Calculated properties

* Ti2IrGe2 [P4/mnc, no. 128]: PET-OMat-S (machine-learned potential) Voigt–Reuss–Hill shear modulus 72.91 GPa, E_Hill 187.7 GPa, elastic modulus C11 274.9 GPa, elastic modulus C12 119.7 GPa, elastic modulus C13 103.6 GPa, elastic modulus C33 167.2 GPa
* (100) WPt4Cu3 surface [I4/mmm, no. 139], film thickness 3.9 Å: PBEsol calculated energy band gap 0.00 eV
* Zr2PtNi3Si4 [P-4m2, no. 115], neutral zirconium-on-nickel antisite (5-fold site), relative to the pure elements, supercell of 40 atoms: r2SCAN+rVV10 (remark: doubtful: it includes the strain energy of another functional's geometry) formation energy E_f 4.71 eV
* (11-20) hexagonal tantalum disilicide surface, film thickness 7.9 Å: r2SCAN E_vac − E_F 4.31 eV [expt.: TaSi2 (P6222): work function = 4.71 eV (298 K)]
* SrAl, thin film exposing the (10-10) face, ~12 Å thick, outermost Al replaced by In: r2SCAN electronic density of states near the Fermi level (within about 0.2 eV) 0.902 states/eV per atom
* (110) MoMn2Ga surface [Fm-3m, no. 225], film thickness 4.1 Å: r2SCAN+SOC (remark: doubtful) E_vac − E_F 4.32 eV
* In4Bi3Sb [P-43m, no. 215]: r2SCAN mixing enthalpy with respect to F-43m InSb and F-43m InBi 3.524 meV atom⁻¹
* ZnY2GeN4 [Fmm2]: TPSSh median optical transition energy E_med 6.371 eV
* Cd2TaNbO7 [Cm, no. 8]: SOGGA11-X median optical transition energy E_med 11.72 eV
* (100) Cd5S3Te2 surface [Imm2, no. 44], film thickness 8.6 Å: r2SCAN+D3(BJ)-ATM ionization energy 5.95 eV
* (111) VRu3 surface [Pm-3m, no. 221], film thickness 13.0 Å: rMS-RPBEl electronic density of states near the Fermi level (within about 0.2 eV) 1.057 states/eV per atom
* Ba2ThCu2S5 [C2/m], neutral S vacancy (site 3 of 3), 30-atom cell, from the pure elements: r2SCAN formation energy E_f 4.47 eV
* In3AlN3As [Pm], neutral In vacancy (site 3 of 3), 32-atom cell, from the pure elements: PBEsol formation energy E_f 1.56 eV
* MgPd4As2 [P1, no. 1], neutral arsenic monovacancy (site 2 of 4), 28-atom supercell: HSE06 electronic density of states near the Fermi level (within about 0.4 eV) 0.297 states/eV per atom
* (001) MnPt6Ni5 surface [P2/m, no. 10], film thickness 19.4 Å: HSE06 calculated energy band gap 0.00 eV
* (100) Sc4AsTe3 surface [I4/mmm, no. 139], film thickness 5.7 Å: HSEsol (remark: doubtful: it includes the strain energy of another functional's geometry) γ_surf 0.45 J m-2
* Ti2NbIn [Cmcm]: mBEEF (remark: doubtful: it includes the strain energy of another functional's geometry) ΔH_f -0.21 eV per atom
* orthorhombic perovskite barium titanate, cesium-on-barium substitution, 1/8 substitution: revPBE0 (remark: doubtful) total magnetic moment per cell 1 Bohr magnetons
* YSc4N5 [I4/m, no. 87]: r2SCAN harmonic mean of the directional hole effective masses 0.357 m₀
* InGaAl2P4 [Amm2, no. 38], titanium-on-indium substitution, 1/4 substitution: r2SCAN+rVV10 total magnetic moment per cell 1 Bohr magnetons, maximum spin magnetic moment on a single atom 0.783 Bohr magnetons
* LaY2ScIn4 [R-3m, no. 166], neutral scandium monovacancy, relative to the pure elements, supercell of 32 atoms: OFR2 (remark: doubtful: it includes the strain energy of another functional's geometry) formation energy E_f 1.24 eV
* Ba3Ru2NiO9 [P-3m1]: mBEEF (remark: not the ground state) electronic density of states near the Fermi level (within about 0.4 eV) 0.107 states/eV per atom, spin polarization around the Fermi energy 17.74 %, maximum spin magnetic moment on a single atom 1.964 Bohr magnetons
* (100) BaZnTiSe4 surface [P4/nbm, no. 125], film thickness 12.2 Å: HISS calculated energy band gap 2.99 eV
* Pd5Ni [R32, no. 155], cadmium-on-palladium substitution (next to 3 Ni and 9 Pd), 1/20 substitution: HSE06 electronic density of states near the Fermi level (within about 0.4 eV) 0.608 states/eV per atom, spin polarization around the Fermi energy -43.02 %, total magnetic moment per cell 8.99 Bohr magnetons, maximum spin magnetic moment on a single atom 1.566 Bohr magnetons